| compound | space group | case | functional | remark | core-level Se 3d binding-energy shift (relative to the perfect crystal) [eV] |
|---|---|---|---|---|---|
| zinc-blende ZnSe | F-43m | Li on Zn's site next to interstitial H, charge 0, atom: Se with 1 H at 1.47 Å and 3 Zn at 2.52 Å, 1.5 Å from the defect | HSE06 ΔSCF on r²SCAN geometries | such values missed their lab check, which had only other elements | 1.12 |